With ωB97X-D3(BJ), we obtain for the gas-phase protolysis Cu(acac)2 + HN(CH3)2 → Cu(N(CH3)2)(acac) + Hacac (Hacac: acetylacetone (enol), acac: acetylacetonate) a new Cu–N bond length in the first product of 1.81 angstrom, a Mayer bond order of the new Cu-N bond in the first product of 1.02, a Hirshfeld atomic charge of copper in product 1 of 0.49 e, a distance between the newly bonded H and O atoms in the second product of 1.01 angstrom and a H–O Mayer bond order in the second product (new bond) of 0.86.